Calculated properties

Crystal & Symmetry & Theory & Mean energy of a set of vacancies [eV] \\
\hline
2H Cu$_3$Al martensite & - & DFT-r2SCAN & 1.13 \\
GdCd$_5$ & #65 & DFT-r2SCAN & 0.73 \\
Fe$_3$CoAl$_4$ & #123 & DFT-r2SCAN & 1.79 \\
Pr$_2$Tb$_3$Si$_4$ & #14 & DFT-r2SCAN & 1.49 \\
SrRuSi$_2$ & #11 & r2SCAN+rVV10 & 1.96 \\
ScMn6Ge6 & P6/mmm & DFT-r2SCAN & 1.84 \\
Hf$_2$Fe$_3$Co & #194 & DFT-r2SCAN & 2.70 \\
CoGa$_2$ & #123 & DFT-r2SCAN & 0.95 \\
Zr5Ge4 & P41212 & DFT-r2SCAN & 2.13 \\
LuThIr$_4$ & #216 & DFT-r2SCAN & 1.47 \\
VCoSn4 & I422 & DFT-r2SCAN & 1.12 \\
TaFeSi$_2$ & #71 & DFT-r2SCAN & 1.32 \\
Mn$_{14}$FeCo & #123 & DFT-r2SCAN & 1.64 \\
ScCoSi & #62 & DFT-PBEsol & 2.43 \\
D03-ordered triiron aluminide & - & DFT-r2SCAN & 0.43 \\
SrPd2In & Pna21 & r2SCAN+rVV10 & 1.38 \\